First-principles data

We ran ωB97M-V/C-PCM//B3LYP-D4 on the aqueous cleavage of the In-O bond of [In(OH)3-OSi(OH)3]⁻ (a cluster model of a silicate of In) by H2O2 (keeping its O-O bond) (with 3 extra explicit water molecules and 1 M etchant, route where the new group first attaches to the metal) (remark: this method missed its lab check; includes the metal's uptake of water; the metal may hold too few waters; forms with a further bridge, which can be much lower, were left out) and found that its G_rel of the product complex (25 °C, reference: infinitely separated reactants) is 7.7 kJ/mol.
We ran r2SCAN on an O atom (bonded to 1 Ga and 3 Zn; 2.91 Å from the defect) at interstitial H (charge -1; as a hydroxyl; nearest metals Zn at 2.3 Å, Ga at 2.5 Å, Ga at 2.5 Å, Zn at 2.6 Å and Zn at 2.8 Å) in amorphous phase of In-Ga-Zn-O with 2:1:2 cation stoichiometry (remark: not checked against measurements; a learned potential made the glass; metals trap two of the electrons, and in HSE06 such forms are almost never as stable as charge +1; without the cell's charged background, about 0.2 eV higher per unit of positive charge; with the core hole its sign may differ) and found that its O 1s binding energy shift without final-state effects, relative to the O average in the defect-free film is 0.04 eV and its initial-state ΔBE(O 1s) vs. the same atom without the defect is -0.20 eV.